First-principles data

According to rev-vdW-DF2, SiH4 adsorbed on Si-terminated C54-TiSi2(111) precovered with 8.8 Si per nm² (1.36 nm² cell) has an intramolecular Si–H bond length of the adsorbed species of 1.49 Å.
At the rev-vdW-DF2 level, SiHOC(CF3)(CHC(CF3)(O)) on Rh(211) (remark: some starts fell apart, so it may be short-lived) shows an intramolecular Si–H bond length of the adsorbed species of 1.50 Å and a longest intra-adsorbate C-F bond length of 1.37 Å.
According to rev-vdW-DF2, SiH2OC(CF3)(CHC(CF3)(O)) on Ir(111) (remark: a pose with a barely broken bond is lower; some starts fell apart, so it may be short-lived) has an intramolecular Si–H bond length of the adsorbed species of 1.50 Å and a longest intra-adsorbate C-F bond length of 1.36 Å.